Computed values

Li₃IrGe (lithium iridium germanide) (space group R3m, no. 160)
functional: r2SCAN with spin-orbit coupling
r2SCAN mean spin splitting at EF: 239 meV

CuPtTe₃ (copper platinum telluride) (space group R3m, no. 160)
functional: r2SCAN with spin-orbit coupling
r2SCAN mean spin splitting at EF: 78 meV

NbMoIr5Pt (space group Amm2)
functional: r2SCAN with spin-orbit coupling
r2SCAN mean spin splitting at EF: 51 meV

Sr-Hg-Bi compound SrHg₃Bi (space group I4mm, no. 107)
functional: r2SCAN with spin-orbit coupling
r2SCAN mean spin splitting at EF: 132 meV

TaWS4 (space group Pm)
functional: r2SCAN with spin-orbit coupling
r2SCAN mean spin splitting at EF: 195 meV

Ti₃W₂NiSi₃ (titanium tungsten nickel silicide) (space group Amm2, no. 38)
functional: r2SCAN with spin-orbit coupling
r2SCAN mean spin splitting at EF: 78 meV

Pt₂H (platinum hydride) (space group R3m, no. 160)
functional: r2SCAN with spin-orbit coupling
r2SCAN mean spin splitting at EF: 86 meV